Computed values

hybrid DFT (HSE06) predicts that AgCu9Be5Si5Te20 (I-4) has a computed electronic band gap of 1.34 eV.
HSE06+D3 predicts that Cd5(SH)2S3BrCl (Pmn21) has a computed electronic band gap of 2.33 eV.
DFT (r2SCAN) gives La2UO3Te2 (P4/nmm) a computed electronic band gap of 0.00 eV.
hybrid DFT (HSE06) gives CoGaAl2O6 (Pc) a computed electronic band gap of 3.96 eV.
r2SCANh gives CuAl31As31I (R3m) a computed electronic band gap of 1.59 eV.
hybrid DFT (HSE06) predicts that ZnIn4Al2SiP8 (P2) has a computed electronic band gap of 1.97 eV.
hybrid DFT (HSE06) predicts that gamma-Fe2SiO4 (Fd-3m) has a computed electronic band gap of 3.09 eV.
hybrid DFT (HSE06) predicts that Cr3Nb9S16 (P21) has a computed electronic band gap of 0.21 eV.
hybrid DFT (HSE06) gives SrCaS2 (R-3m) a computed electronic band gap of 3.41 eV.
hybrid DFT (HSE06) gives GdLu2H3O3 (Pnma) a computed electronic band gap of 3.89 eV.
hybrid DFT (HSE06) gives Sr2AuReO6 (P21/c) a computed electronic band gap of 3.16 eV.
hybrid DFT (HSE06) gives CaSi2S5 (I-42d) a computed electronic band gap of 3.44 eV.
DFT (r2SCAN) predicts that K11La9H2O18 (C2/m) has a computed electronic band gap of 3.14 eV.
hybrid DFT (HSE06) predicts that AgIn31P31I (R3m) has a computed electronic band gap of 1.14 eV.
DFT (r2SCAN) predicts that W4Rh (P4/mmm) (no spin) has a computed electronic band gap of 0.00 eV.
r2SCANh predicts that Li2MgHf2N4 (R-3m) has a computed electronic band gap of 2.56 eV.